Computed values

Compound	Space group	System	Method	Result
C₂H₃P	No. 36	at 1.5 GPa	HSE06+D3	distance from phosphorus to the furthest atom in its first coordination sphere 1.537 Å; change in cell volume -16.68 %
In₃GaPAs₃	No. 8	-1% biaxial strain in the (001) plane	r²SCAN	distance from phosphorus to the furthest atom in its first coordination sphere 2.580 Å; strain along the (001) plane normal 0.843 %
Zn₃P₂O₈	No. 2	-2.25% uniaxial strain along [010]	HSE	distance from phosphorus to the furthest atom in its first coordination sphere 1.549 Å; mean transverse strain ε_trans 0.847 %
In₂Ga₂P₃As	No. 6	-0.75% biaxial strain in the (001) plane	r²SCAN	distance from phosphorus to the furthest atom in its first coordination sphere 2.560 Å; strain along the (001) plane normal 0.401 %
Ba₂InP₂	No. 36	+0.5% biaxial strain in the (001) plane	r²SCAN	distance from phosphorus to the furthest atom in its first coordination sphere 2.667 Å; strain along the (001) plane normal -0.467 %
Sc2PSe	Pmmn	-	r²SCAN	distance from phosphorus to the furthest atom in its first coordination sphere 2.684 Å
In3GaP4	Amm2	+1.5% biaxial strain in the (001) plane	r²SCAN	distance from phosphorus to the furthest atom in its first coordination sphere 2.585 Å; strain along the (001) plane normal -1.561 %
Al₈N₂P₄SbAs	No. 38	-0.75% uniaxial strain along [001]	r²SCAN	distance from phosphorus to the furthest atom in its first coordination sphere 2.370 Å; mean transverse strain ε_trans 0.252 %
Ga3AlP2As2	Fmm2	+0.5% biaxial strain in the (100) plane	HSE	distance from phosphorus to the furthest atom in its first coordination sphere 2.393 Å; strain along the (100) plane normal -0.264 %
phosphorus trifluoride	No. 40	-	HSE06+D3	distance from phosphorus to the furthest atom in its first coordination sphere 1.578 Å
In₄B₃P₇	No. 44	at 6 GPa	r²SCAN	distance from phosphorus to the furthest atom in its first coordination sphere 2.076 Å; change in cell volume -5.558 %
In5AlP3Sb3	Amm2	-	r²SCAN	distance from phosphorus to the furthest atom in its first coordination sphere 2.978 Å